Within r²SCAN, the (10-10) surface of Be2SiC2 [P63mc] is found to have an ionization potential of 4.93 eV. Within r²SCAN, the (100) surface plane of ClNZn2 [Pna2_1] is found to have an ionization potential of 5.85 eV. Within r²SCAN, the (11-20) surface plane of CoO3Tc [R3c] is found to have an ionization potential of 5.17 eV. The (110) surface of NiIrSbO6 [P42nm] was studied in r²SCAN+U, where its ionization potential equals 6.68 eV. The (110) surface of MgB4O7 [Pmn21] was studied in r²SCAN+rVV10, where its ionization potential equals 6.96 eV. The (010) surface plane of AsO5V [Cc] was studied in r²SCAN, where its ionization potential equals 8.43 eV. The (110) surface plane of β-Li3O4P was studied in r²SCAN, where its ionization potential equals 6.15 eV. Within r²SCAN, the (0001) surface of Ba4ZrIr2O12 [R-3m] is found to have an ionization potential of 4.23 eV. The (100) surface plane of CrMn2Te3 [Ibam] was studied in r²SCAN, where its ionization potential equals 5.25 eV. Within r²SCAN, the (100) surface plane of BaMo3O10 [P2_1/c] is found to have an ionization potential of 7.63 eV. The (01-12) surface plane of AcAgO2 [R-3m] was studied in r²SCAN, where its ionization potential equals 4.39 eV. The (110) surface plane of MgSe2Zn [Pna2_1] was studied in r²SCAN, where its ionization potential equals 6.44 eV. The (01-12) surface of HgNi3O4 [P-3m1] was studied in r²SCAN+U, where its ionization potential equals 5.13 eV. Within r²SCAN+rVV10, the (0001) surface plane of S2Te [P-3m1] is found to have an ionization potential of 6.14 eV. Within r²SCAN, the (100) surface plane of CaO5ReSi [C2/c] is found to have an ionization potential of 4.37 eV. Within r²SCAN+rVV10, the (101) surface of NiS2 [Pnnm] is found to have an ionization potential of 5.13 eV.